Simulation summary

an extra In atom in amorphous Ta50N32O18, relaxed from the largest voids, mean over sites / PBEsol on r²SCAN geometries (remark: not checked against measurements; a learned potential made the glass) / solution energy (against bulk In) 1.61 eV
vanadium metal (V) (Im-3m, cubic), Cl at a vacancy trap site, chlorine uptake from HCl with H2 evolution, at a site bordered by 10 V, counting the cost of creating the vacancy / RPBE on rescaled r²SCAN geometries (remark: not checked against measurements; run without spin, though r2SCAN would give the crystal moments) / solution energy (without zero-point energy) 2.41 eV / solution energy (with zero-point energy from r2SCAN) 2.40 eV
MoP (P-6m2), K on Mo's site, rich limits set by the pure elements or spontaneous vacancies, ignoring other compounds / r²SCAN (remark: not checked against measurements) / solution energy (Mo-rich, K from bulk K) 5.31 eV / solution energy (P-rich, K from bulk K) 3.90 eV
titanium carbosilicide (Ti3SiC2) (P63/mmc, hexagonal), bound O–vacancy pair, with the vacancy on the C site,, O coordination: 6 Ti, incl. E_f(V_C) vs. elemental C, O source: O2 gas / r²SCAN (remark: not checked against measurements) / solution energy (without zero-point energy) -3.48 eV / solution energy (with zero-point energy) -3.45 eV
amorphous Si3N4 with one added Mn atom, charge q = +2, EF − E_VBM = Eg/2, mean of the per-cell minimum-energy sites / r²SCAN (remark: not checked against measurements; a learned potential made the glass; the guest binds to a flaw of the glass in some cells; the glass settled further in some cells) / solution energy (against bulk Mn) 0.73 eV / solution energy (against a free Mn atom) -2.50 eV
amorphous Al2O3 with one added Fe atom, charge q = +1, EF − E_VBM = Eg/2, mean of the per-cell minimum-energy sites / PBEsol on r²SCAN geometries (remark: not checked against measurements; a learned potential made the glass) / solution energy (against bulk Fe) 2.29 eV / solution energy (against a free Fe atom) -3.37 eV
amorphous ZrB2 with one added Si atom, geometry-optimized from the largest cavities, site average / RPBE on r²SCAN geometries (remark: not checked against measurements; a learned potential made the glass) / solution energy (against bulk Si) 0.31 eV
Ta4N5 (I4/m, tetragonal), osmium-on-tantalum substitution (Os(Ta)) / PBEsol on r²SCAN geometries (remark: not checked against measurements) / solution energy (against bulk Os and bulk Ta) 4.75 eV
TaC (Fm-3m), Cd on Ta's site, rich limits set by the pure elements or spontaneous vacancies, ignoring other compounds / PBEsol on r²SCAN geometries (remark: not checked against measurements) / solution energy (Ta-rich, Cd from bulk Cd) 4.52 eV / solution energy (C-rich, Cd from bulk Cd) 4.09 eV
TaN (P-62m), C trapped at a vacancy of N, C next to 5 Ta, including the vacancy's formation, C taken from diamond, removed N referred to the pure element / PBEsol on rescaled r²SCAN geometries (remark: not checked against measurements) / solution energy (without zero-point energy) 1.41 eV
extra Ni atom in amorphous SiO2 with one OH group per six Si, charge q = -1, EF − E_VBM = Eg/2, mean of the per-cell minimum-energy sites / DD-PBE0 on r²SCAN geometries (remark: not checked against measurements; the glass is a bond-switching model; the glass settled further in some cells) / solution energy (against a free Ni atom) 1.51 eV
AlSc (Pm-3m, cubic), sulfur in an interstitial position (S(i)), most favorable position, S surrounded by 2 Al and 4 Sc atoms, supplied by H2S decomposition with H2 evolution / r²SCAN (remark: not checked against measurements) / solution energy (without zero-point energy) -0.24 eV / solution energy (with zero-point energy) -0.31 eV
AuAl2 (Fm-3m), Ga on Au's site / PBEsol on r²SCAN geometries (remark: not checked against measurements) / solution energy (against bulk Ga and bulk Au) 1.41 eV
amorphous Ga2O3 with one added Ir atom, charge q = +3, EF − E_VBM = Eg/2, mean of the per-cell minimum-energy sites / r²SCAN (remark: not checked against measurements; a learned potential made the glass; the glass settled further in some cells) / solution energy (against bulk Ir) 1.12 eV / solution energy (against a free Ir atom) -5.99 eV
VSi2 (P6222), F trapped at a vacancy of V, F next to 3 Si, including the vacancy's formation, F taken from HF with release of H2, removed V referred to the pure element / r²SCAN+rVV10 on rescaled r²SCAN geometries (remark: not checked against measurements) / solution energy (without zero-point energy) 4.80 eV / solution energy (with zero-point energy from r2SCAN) 4.74 eV
amorphous ZrSiO4 with one added Mo atom, charge q = +2, EF − E_VBM = Eg/2, mean of the per-cell minimum-energy sites / r²SCAN+rVV10 on r²SCAN geometries (remark: not checked against measurements; a learned potential made the glass) / solution energy (against bulk Mo) 1.10 eV / solution energy (against a free Mo atom) -4.88 eV
rhodium monosilicide (RhSi) (Pnma, orthorhombic), niobium-on-silicon substitution (Nb(Si)), chemical-potential range limited by precipitation of the pure elements or by vacancies forming spontaneously, without other compounds as competing phases / optB86b-vdW on r²SCAN geometries (remark: not checked against measurements) / solution energy (Rh-rich, Nb from bulk Nb) 0.71 eV / solution energy (Si-rich, Nb from bulk Nb) 2.28 eV
divanadium nitride (V2N) (P-31m, trigonal), gold-on-vanadium substitution (Au(V)) / PBEsol on r²SCAN geometries (remark: not checked against measurements) / solution energy (against bulk Au and bulk V) 4.43 eV
Nb4N3 (I4/mmm), Sn on Nb's site, the lowest of the inequivalent sites / PBEsol on r²SCAN geometries (remark: not checked against measurements) / solution energy (against bulk Sn and bulk Nb) 4.33 eV
WSi2 (I4/mmm), interstitial S, most stable site, S next to 6 Si and 2 W, S taken from H2S with release of H2 / r²SCAN+rVV10 on rescaled r²SCAN geometries (remark: not checked against measurements) / solution energy (without zero-point energy) 7.27 eV / solution energy (with zero-point energy from r2SCAN) 7.22 eV
MgSiO3 with an amorphous structure, one triplet O2 molecule, at the minimum-energy site of one simulation cell, centre 2.44 Å from the closest atom of the guest-free glass, closest contact O···Mg = 2.62 Å / rev-vdW-DF2 on r²SCAN+rVV10 geometries (remark: not checked against measurements; a learned potential made the glass; bonds of the glass change; the search can miss sites where the gas takes an electron or reacts) / solution energy (from the free gas, negative if bound) 0.04 eV
molybdenum hemicarbide (Mo2C) (Pbcn, orthorhombic), bound S–vacancy pair, with the vacancy on the C site,, S coordination: 6 Mo, incl. E_f(V_C) vs. elemental C, S source: S2 gas / r²SCAN+rVV10 on rescaled r²SCAN geometries (remark: not checked against measurements) / solution energy (without zero-point energy) 1.19 eV / solution energy (with zero-point energy from r2SCAN) 1.25 eV
amorphous SrTiO3 with one added Rh atom, charge q = +3, EF − E_VBM = Eg/2, mean of the per-cell minimum-energy sites / HSE06 on r²SCAN geometries (remark: not checked against measurements; a learned potential made the glass) / solution energy (against a free Rh atom) -2.89 eV
amorphous Ta3N5 with one added Ge atom, charge q = +2, EF − E_VBM = Eg/2, mean of the per-cell minimum-energy sites / r²SCAN+rVV10 on r²SCAN geometries (remark: not checked against measurements; a learned potential made the glass; charge or spin leaves the guest in some cells) / solution energy (against bulk Ge) -0.91 eV / solution energy (against a free Ge atom) -4.97 eV
palladium interstitial in hydrogenated silicon nitride glass (SiN:H), 20 at.% hydrogen, q = 0, average of the lowest-energy sites of the cells / r²SCAN (remark: not checked against measurements; the glass is a bond-switching model; the guest binds to a flaw of the glass in some cells) / solution energy (against bulk Pd) 1.09 eV / solution energy (against a free Pd atom) -3.00 eV
amorphous ZrB2 with one added P atom, geometry-optimized from the largest cavities, site average / RPBE on r²SCAN geometries (remark: not checked against measurements; a learned potential made the glass) / solution energy (against bulk P) 0.08 eV
added magnesium atom in amorphous SiOₓ at x = 1.75, q = 0, average of the lowest-energy sites of the cells / DD-PBE0 on r²SCAN geometries (remark: not checked against measurements; the glass is a bond-switching model) / solution energy (against a free Mg atom) -0.39 eV
columbium (Nb) (Im-3m, cubic), manganese in an interstitial position (Mn(i)) / RPBE on r²SCAN geometries (remark: not checked against measurements) / solution energy (against bulk Mn) 2.42 eV
amorphous W4N with one added Hf atom, geometry-optimized from the largest cavities, site average / PBEsol on r²SCAN geometries (remark: not checked against measurements; a learned potential made the glass; the glass settled further at some sites) / solution energy (against bulk Hf) -0.30 eV
wolfram (W) (Pm-3n, cubic), substitutional bismuth atom (Bi(W)), energetically preferred site among the inequivalent ones / optB86b-vdW on r²SCAN geometries (remark: not checked against measurements) / solution energy (against bulk Bi) 3.60 eV
Ta2C (P-3m1), K on Ta's site / r²SCAN (remark: not checked against measurements) / solution energy (against bulk K and bulk Ta) 7.76 eV
tungsten mononitride (WN) (Pm-3m, cubic), indium in an interstitial position (In(i)) / PBEsol on r²SCAN geometries (remark: not checked against measurements; it pushes an atom of W off its site) / solution energy (against bulk In) 4.13 eV